When hydrolysis of the Ge–Si bond in the SiGe cluster model GeH$_2$(SiH$_3$)-SiH$_3$ by H2O in aqueous solution (in pure water, 3 extra waters treated explicitly, direct reaction without adduct formation, not the most favorable pathway found) is calculated with ωB97M-V/C-PCM//B3LYP-D4 (remark: this method missed its lab check; ωB97M-V's barriers for Ge and SiGe are far above those from measured etch rates), the Gibbs free energy barrier at 25 °C (largest rise from the reactants or any preceding minimum) is 209.7 kJ/mol. We ran LC-ωPBE-D3(BJ)/SMD//B3LYP-D4 on Si–N bond cleavage by H2O, aided by H$_2$PO$_4$⁻(aq), in the Si(NH$_2$)$_3$-NH$_2$ cluster model of silicon nitride (extra explicit waters: 3, etchant: 1 M, mechanism: associative, path: alternative to the lowest found) (remark: this method missed its lab check; ωB97M-V's Si-N barriers are far below those from measured etch rates) and found that its Gibbs free energy barrier at 25 °C (largest rise from the reactants or any preceding minimum) is 40.4 kJ/mol. We ran r²SCAN-D4/SMD//B3LYP-D4 on the aqueous cleavage of the Sb-O bond of Sb(OH)2-OSb(OH)2 (a cluster model of the native oxide of a III-V compound of Sb) by HF2⁻ (3 further explicit waters, etchant at 1 mol/L, associative path) (remark: this method missed its lab check) and found that its Gibbs free energy barrier at 25 °C (largest rise from the reactants or any preceding minimum) is 23.7 kJ/mol and its log10(k$_{Eyring}$/s⁻¹) per bond at 25 °C with 1 mol/L etchant is 8.6. When the aqueous cleavage of the Ga-O bond of Ga(OH)2(H2O)-OZn(OH)(H2O)2 (a cluster model of an oxide of In, Ga, Zn or Sn, such as IGZO or ITO) by oxalic acid (pathway with the entering group first bound to the metal, at 1 M etchant with 3 more explicit waters) is calculated with ωB97M-V/C-PCM//B3LYP-D4 (remark: this method missed its lab check; rough, as its top isn't a saddle; the metal has fewer neighbors than in many solids, so may react far more easily than its film; the metal may hold too few waters; ωB97M-V's barriers on metals are below measured ones; forms with a further bridge, which can be much lower, were left out), the Gibbs free energy barrier at 25 °C (largest rise from the reactants or any preceding minimum) is 37.2 kJ/mol and the log10(k$_{Eyring}$/s⁻¹) per bond at 25 °C with 1 mol/L etchant is 6.3. We ran PBE0-D3(BJ)/SMD//B3LYP-D4 on the aqueous cleavage of the Si-Cl bond of Si(SiH3)3-Cl (a cluster model of silicon after a halogen's etch) by NH3 (3 further explicit waters, etchant at 1 mol/L, associative path) (remark: this method missed its lab check; rough, as its top isn't a saddle) and found that its Gibbs free energy barrier at 25 °C (largest rise from the reactants or any preceding minimum) is 49.0 kJ/mol and its log10(k$_{Eyring}$/s⁻¹) per bond at 25 °C with 1 mol/L etchant is 4.2. When aqueous Si–Si hydrolysis of the silicon model cluster SiH(SiH$_3$)F–SiH$_3$ (microsolvated by 3 additional waters, in pure water, associative channel) is calculated with ωB97M-V/SMD//B3LYP-D4 (remark: this method missed its lab check), the Gibbs free energy barrier at 25 °C (largest rise from the reactants or any preceding minimum) is 91.3 kJ/mol and the log₁₀(k$_{TST}$/s⁻¹) per bond (pure H₂O, 25 °C) is -3.2. We ran r²SCAN-D4/SMD//B3LYP-D4 on the breaking of the germanium-germanium bond in Ge(GeH$_3$)$_2$F-GeH$_3$ (a molecular model of germanium) by the HF$_2$⁻ ion in water (3 additional explicit waters, etchant concentration 1 mol/L, direct mechanism with no adduct formation, alternative to the lowest-energy path located) (remark: this method missed its lab check; ωB97M-V's barriers for Ge and SiGe are far above those from measured etch rates) and found that its Gibbs free energy barrier at 25 °C (largest rise from the reactants or any preceding minimum) is 131.8 kJ/mol. When the hydrolytic scission of the Si–N linkage of Si(OH)$_3$-NH$_2$, a molecular model of silicon nitride, facilitated by F⁻ in aqueous medium (extra explicit waters: 3, etchant: 1 M, mechanism: associative, path: alternative to the lowest found) is calculated with LC-ωPBE-D3(BJ)/SMD//B3LYP-D4 (remark: this method missed its lab check; ωB97M-V's Si-N barriers are far below those from measured etch rates), the Gibbs free energy barrier at 25 °C (largest rise from the reactants or any preceding minimum) is 55.8 kJ/mol. We ran r²SCAN-D4/SMD//B3LYP-D4 on the aqueous cleavage of the Ge-Ge bond of Ge(GeH3)(OH)2-GeH3 (a cluster model of germanium) by NH3 (3 further explicit waters, etchant at 1 mol/L, direct path with no adduct) (remark: this method missed its lab check; ωB97M-V's barriers for Ge and SiGe are far above those from measured etch rates) and found that its Gibbs free energy barrier at 25 °C (largest rise from the reactants or any preceding minimum) is 117.5 kJ/mol and its log10(k$_{Eyring}$/s⁻¹) per bond at 25 °C with 1 mol/L etchant is -7.8. When the H$_3$PO$_4$-promoted aqueous hydrolysis of the Si-Si bond of SiH$_2$(SiH$_3$)-SiH$_3$ (Si cluster model) (3 additional explicit waters, etchant concentration 1 mol/L, direct mechanism with no adduct formation, alternative to the lowest-energy path located) is calculated with ωB97M-V/C-PCM//B3LYP-D4 (remark: this method missed its lab check), the Gibbs free energy barrier at 25 °C (largest rise from the reactants or any preceding minimum) is 161.2 kJ/mol. When the aqueous-phase F⁻ attack that cleaves the Si–N bond of the SiN_x model cluster Si(NHSiH$_3$)$_2$(NH$_2$)-NHSiH$_3$ (3 added explicit waters, c(etchant) = 1 mol/L, along the associative path) is calculated with PBE0-D3(BJ)/SMD//B3LYP-D4 (remark: this method missed its lab check; ωB97M-V's Si-N barriers are far below those from measured etch rates), the Gibbs free energy barrier at 25 °C (largest rise from the reactants or any preceding minimum) is 83.0 kJ/mol and the log10(k$_{Eyring}$/s⁻¹) per bond at 25 °C with 1 mol/L etchant is -1.7. We ran r²SCAN-D4/SMD//B3LYP-D4 on Hf–N bond cleavage in Hf(OH)$_3$-NH$_2$ (a cluster model of an oxidized hafnium nitride surface) by HF$_2$⁻ in aqueous solution (pathway with the entering group first bound to the metal, at 1 M etchant with 3 more explicit waters) (remark: this method missed its lab check; the metal has fewer neighbors than in many solids, so may react far more easily than its film; the metal may hold too few waters; ωB97M-V's barriers on metals are below measured ones) and found that its Gibbs free energy barrier at 25 °C (largest rise from the reactants or any preceding minimum) is 49.2 kJ/mol and its log10(k$_{Eyring}$/s⁻¹) per bond at 25 °C with 1 mol/L etchant is 4.2. We ran PBE0-D3(BJ)/SMD//B3LYP-D4 on aqueous-phase Si–H hydrolysis of SiHF$_2$-H by H2O (microsolvated by 3 additional waters, in pure water, associative channel) (remark: this method missed its lab check) and found that its Gibbs free energy barrier at 25 °C (largest rise from the reactants or any preceding minimum) is 56.3 kJ/mol and its log₁₀(k$_{TST}$/s⁻¹) per bond (pure H₂O, 25 °C) is 2.9. We ran ωB97M-V/SMD//B3LYP-D4 on the aqueous cleavage of the Si-H bond of Si(OSiH3)2(SiH3)-H (a cluster model of silicon's native oxide) by F⁻ (3 further explicit waters, etchant at 1 mol/L, associative path) (remark: this method missed its lab check) and found that its Gibbs free energy barrier at 25 °C (largest rise from the reactants or any preceding minimum) is 71.4 kJ/mol, its log10(k$_{Eyring}$/s⁻¹) per bond at 25 °C with 1 mol/L etchant is 0.3 and its log k$_2$ (Eyring, per bond, k$_2$ in M⁻¹ s⁻¹, 25 °C, infinite dilution) is 0.3. When water-induced Ge–H bond rupture in GeH(SiH$_3$)F–H, a cluster model for SiGe, in aqueous solution (microsolvated by 3 additional waters, in pure water, associative channel) is calculated with r²SCAN-D4/SMD//B3LYP-D4 (remark: this method missed its lab check; ωB97M-V's barriers for Ge and SiGe are far above those from measured etch rates), the Gibbs free energy barrier at 25 °C (largest rise from the reactants or any preceding minimum) is 110.9 kJ/mol and the log₁₀(k$_{TST}$/s⁻¹) per bond (pure H₂O, 25 °C) is -6.6. When the breaking of the Al-O bond in a cluster model of Al$_2$O$_3$, Al(OH)$_2$(H$_2$O)-OAl(OH)$_2$(H$_2$O), on reaction with H$_2$PO$_4$⁻ in the aqueous phase (3 additional explicit waters, etchant concentration 1 mol L⁻¹, via initial coordination of the entering ligand to the metal, not the lowest route located) is calculated with PBE0-D3(BJ)/SMD//B3LYP-D4 (remark: this method missed its lab check; the metal has fewer neighbors than in many solids, so may react far more easily than its film; the metal may hold too few waters; ωB97M-V's barriers on metals are below measured ones; forms with a further bridge, which can be much lower, were left out), the Gibbs free energy barrier at 25 °C (largest rise from the reactants or any preceding minimum) is 41.9 kJ/mol. We ran LC-ωPBE-D3(BJ)/SMD//B3LYP-D4 on the aqueous cleavage of the Sn-O bond of Sn(OH)3-OSn(OH)2CH3 (a cluster model of a tin-oxo resist) by HF2⁻ (3 additional explicit waters, etchant concentration 1 mol L⁻¹, via initial coordination of the entering ligand to the metal, not the lowest route located) (remark: this method missed its lab check; the metal has fewer neighbors than in many solids, so may react far more easily than its film; the metal may hold too few waters; ωB97M-V's barriers on metals are below measured ones; forms with a further bridge, which can be much lower, were left out) and found that its Gibbs free energy barrier at 25 °C (largest rise from the reactants or any preceding minimum) is 53.2 kJ/mol. When hydrolysis of the Ge–Si bond in the SiGe cluster model GeH(GeH$_3$)(SiH$_3$)-SiH$_3$ by H2O in aqueous solution (+3 explicit H2O, pure H2O, direct, no adduct) is calculated with LC-ωPBE-D3(BJ)/SMD//B3LYP-D4 (remark: this method missed its lab check; ωB97M-V's barriers for Ge and SiGe are far above those from measured etch rates), the Gibbs free energy barrier at 25 °C (largest rise from the reactants or any preceding minimum) is 209.2 kJ/mol and the log₁₀(k$_{TST}$/s⁻¹) per bond (pure H₂O, 25 °C) is -23.9. When Si–Si bond oxidation by H$_2$O$_2$ in the presence of HCl in water (Si(OH)$_3$-SiH$_3$ cluster model of Si) (3 extra explicit H2O, preassociated etchant at 1 mol/L, multistep oxidation) is calculated with ωB97M-V/C-PCM//B3LYP-D4 (remark: this method missed its lab check), the Gibbs free energy barrier at 25 °C (largest rise from the reactants or any preceding minimum) is 82.8 kJ/mol and the log₁₀(k$_{TST}$/s⁻¹) per bond (25 °C, [preassociated etchant] = 1 M) is -1.7. When F⁻-induced Si–C bond rupture in Si(CH$_2$SiH$_3$)$_2$(OH)-CH$_2$SiH$_3$ (a molecular model of SiC or SiCO) in aqueous media (3 added explicit waters, c(etchant) = 1 mol/L, along the associative path) is calculated with LC-ωPBE-D3(BJ)/SMD//B3LYP-D4 (remark: this method missed its lab check), the Gibbs free energy barrier at 25 °C (largest rise from the reactants or any preceding minimum) is 167.2 kJ/mol and the log10(k$_{Eyring}$/s⁻¹) per bond at 25 °C with 1 mol/L etchant is -16.5. When the Si(SiH$_3$)$_3$-H + H$_2$O$_2$ reaction (aqueous Si-H oxidation, cluster model of Si) (3 additional explicit water molecules, 1 M etchant, single-step oxidation, alternative to the lowest pathway found) is calculated with ωB97M-V/C-PCM//B3LYP-D4 (remark: this method missed its lab check; a closed shell was kept, though an open one is lower; probably too high, as this functional overestimates saddles with a long O-O bond), the Gibbs free energy barrier at 25 °C (largest rise from the reactants or any preceding minimum) is 181.3 kJ/mol. When the breaking of the In-As bond in a cluster model of InAs, In(OH)$_2$(H$_2$O)-AsH$_2$, on reaction with HCl in the aqueous phase (pathway with the new ligand coordinating to the metal first, 3 additional explicit waters, preformed etchant complex at 1 mol/L) is calculated with PBE0-D3(BJ)/SMD//B3LYP-D4 (remark: this method missed its lab check; the metal has fewer neighbors than in many solids, so may react far more easily than its film; the metal may hold too few waters; ωB97M-V's barriers on metals are below measured ones), the Gibbs free energy barrier at 25 °C (largest rise from the reactants or any preceding minimum) is 93.2 kJ/mol and the log₁₀(k$_{TST}$/s⁻¹) per bond (25 °C, [preassociated etchant] = 1 M) is -3.5. When the aqueous oxidation of the Si-Si bond of SiF-Si at a corner of a ten-atom cage cut from silicon and capped with H, as on a (111) face (a cluster model of silicon) by peracetic acid (extra explicit H2O: 3, etchant: 1 mol/L, reaction type: multistep oxidation) is calculated with PBE0-D3(BJ)/SMD//B3LYP-D4 (remark: this method missed its lab check), the Gibbs free energy barrier at 25 °C (largest rise from the reactants or any preceding minimum) is 74.7 kJ/mol and the log10(k$_{Eyring}$/s⁻¹) per bond at 25 °C with 1 mol/L etchant is -0.3. When the aqueous cleavage of the Ge-Ge bond of GeH2(GeH3)-GeH3 (a cluster model of germanium) by HO2⁻ (keeping its O-O bond) (direct reaction in 1 M etchant without forming an adduct, 3 extra explicit solvent waters) is calculated with PBE0-D3(BJ)/SMD//B3LYP-D4 (remark: this method missed its lab check; ωB97M-V's barriers for Ge and SiGe are far above those from measured etch rates), the Gibbs free energy barrier at 25 °C (largest rise from the reactants or any preceding minimum) is 106.1 kJ/mol and the log10(k$_{Eyring}$/s⁻¹) per bond at 25 °C with 1 mol/L etchant is -5.8. We ran r²SCAN-D4/SMD//B3LYP-D4 on Si–N bond scission by aqueous HF/HCl in the SiN_x model cluster Si(NH$_2$)$_3$-NH$_2$ (3 extra explicit H2O, [preassociated etchant] = 1 M, associative alternative to the lowest-energy path found) (remark: this method missed its lab check; ωB97M-V's Si-N barriers are far below those from measured etch rates) and found that its Gibbs free energy barrier at 25 °C (largest rise from the reactants or any preceding minimum) is 43.9 kJ/mol. We ran r²SCAN-D4/SMD//B3LYP-D4 on the breaking of the Si-N bond in a cluster model of SiCN, Si(OH)$_3$-NHCH$_3$, on reaction with OH⁻ in the aqueous phase (3 added explicit waters, c(etchant) = 1 mol/L, along the associative path) (remark: this method missed its lab check; ωB97M-V's Si-N barriers are far below those from measured etch rates) and found that its Gibbs free energy barrier at 25 °C (largest rise from the reactants or any preceding minimum) is 51.9 kJ/mol and its log10(k$_{Eyring}$/s⁻¹) per bond at 25 °C with 1 mol/L etchant is 3.7. We ran ωB97M-V/SMD//B3LYP-D4 on the cleavage of the Si–O bond by aqueous F⁻ in the Si(OSiH$_3$)F$_2$-OSiH$_3$ cluster model of SiO$_2$ (3 added explicit waters, c(etchant) = 1 mol/L, along the associative path) (remark: this method missed its lab check) and found that its Gibbs free energy barrier at 25 °C (largest rise from the reactants or any preceding minimum) is 56.8 kJ/mol, its log10(k$_{Eyring}$/s⁻¹) per bond at 25 °C with 1 mol/L etchant is 2.8 and its log k$_2$ (Eyring, per bond, k$_2$ in M⁻¹ s⁻¹, 25 °C, infinite dilution) is 4.4. We ran LC-ωPBE-D3(BJ)/SMD//B3LYP-D4 on the aqueous cleavage of the Si-Si bond of Si(OH)2-Si on an edge of a ten-atom cage cut from silicon and capped with H, as on a (100) face (a cluster model of silicon) by water (3 further explicit waters, in pure water, direct path with no adduct) (remark: this method missed its lab check) and found that its Gibbs free energy barrier at 25 °C (largest rise from the reactants or any preceding minimum) is 81.8 kJ/mol and its log₁₀(k$_{TST}$/s⁻¹) per bond (pure H₂O, 25 °C) is -1.5. We ran PBE0-D3(BJ)/SMD//B3LYP-D4 on the In–O bond-breaking reaction of the In$_2$O$_3$ model cluster In(OH)$_2$(H$_2$O)-OIn(OH)$_2$(H$_2$O) with AcOH in water (pathway with the entering group first bound to the metal, at 1 M etchant with 3 more explicit waters) (remark: this method missed its lab check; the metal has fewer neighbors than in many solids, so may react far more easily than its film; the metal may hold too few waters; ωB97M-V's barriers on metals are below measured ones; forms with a further bridge, which can be much lower, were left out) and found that its effective activation Gibbs energy at 25 °C (maximum rise above the lowest preceding minimum, reactants and off-path minima included) is 39.7 kJ/mol and its log10(k$_{Eyring}$/s⁻¹) per bond at 25 °C with 1 mol/L etchant is 5.8. We ran ωB97M-V/C-PCM//B3LYP-D4 on the aqueous cleavage of the Si-O bond of Si(OH)3-OSO2OH (a cluster model of SiO2 in sulfuric acid) by water (associative mechanism in pure water, 3 extra explicit H2O, alternative to the lowest-energy path found) (remark: this method missed its lab check) and found that its Gibbs free energy barrier at 25 °C (largest rise from the reactants or any preceding minimum) is 51.5 kJ/mol. We ran PBE0-D3(BJ)/SMD//B3LYP-D4 on the aqueous cleavage of the Si-O bond of Si(OH)2-O in the ring Si(OH)2O(SiH2O)3 (a cluster model of SiO2) by F⁻ (3 further explicit waters, etchant at 1 mol/L, associative path) (remark: this method missed its lab check) and found that its Gibbs free energy barrier at 25 °C (largest rise from the reactants or any preceding minimum) is 60.8 kJ/mol and its log10(k$_{Eyring}$/s⁻¹) per bond at 25 °C with 1 mol/L etchant is 2.1. When HF$_2$⁻ attack on Si(OSiH$_3$)$_2$(SiH$_3$)–H (molecular model of native silicon oxide) in water with rupture of the Si–H bond (extra explicit waters: 3, etchant: 1 M, mechanism: associative, path: alternative to the lowest found) is calculated with r²SCAN-D4/SMD//B3LYP-D4 (remark: this method missed its lab check; rough, as a constrained structure stands in for a saddle), the Gibbs free energy barrier at 25 °C (largest rise from the reactants or any preceding minimum) is 100.2 kJ/mol.